c-Si, interstitial tantalum atom, most stable geometry for each charge state
functional: DD-r2SCAN
lowest principal elastic dipole moment at charge 0 (positive sign: defect expands the lattice): 3.5 eV
intermediate principal elastic dipole component, charge 0 (sign convention: positive = expansive): 3.5 eV
elastic dipole tensor, max. principal value (q = 0, > 0 for expansion): 5.0 eV

CH<sub>3</sub>CO* → CH<sub>3</sub>C* + O* on Mo(321)
functional: r2SCAN+rVV10//rev-vdW-DF2
remark: the same calculation in rev-vdW-DF2 missed its lab check
reaction barrier measured from the adsorbed reactant: 0.29 eV

Ta (Im-3m), (210) surface, unreconstructed, vicinal to (110)
functional: r2SCAN+rVV10 on rescaled PBEsol geometries
remark: not checked against measurements
electron work function: 4.22 eV
experiment: Ta (bcc, Im-3m): work function 4.25 eV (thermal work function)

the gas-phase dissociation TiOCl2⁺ → TiOCl + Cl⁺
functional: ωB97M-V//ωB97X-D3(BJ)
remark: not checked against measurements
D(0 K): 6.28 eV